First-principles data

Cr5SnSe8 in Cm | r2SCAN meta-GGA | d(log moment)/d(log volume) 0.27 | bulk modulus 38.8 GPa